Calculated properties

| Formula | System | Functional | Remark | Lower limit of log10 of the uptake rate on Ru(0001) over that on SiOCH (150 °C) | Upper limit of log10 of the uptake rate on Ru(0001) over that on SiOCH (150 °C) |
|---|---|---|---|---|---|
| bare Ru(0001) versus methylated amorphous SiO2 (a model of SiOCH), with 2.8 Si-CH3 and 1.4 OH per nm² | initial uptake of bis(ethylcyclopentadienyl)ruthenium after the inhibitor butanoic acid (100 Pa; a layer with a one-molecule gap in each cell wherever it stays, which leaves SiOCH with none), precursor at 10 Pa | transition-state theory on r2SCAN+rVV10 (no better than guessing on published processes) | this method missed its lab check on sticking probabilities; first steps on ideal surfaces, not a film's selectivity; one patch of a glass that a learned potential made; the limits are for a further step that takes 1 s or no time; the slab may have a lower form; this approach missed its lab check on selectivity; uptake on Ru(0001) is rough; uptake on SiOCH may be too high | -2.7 | 1.2 |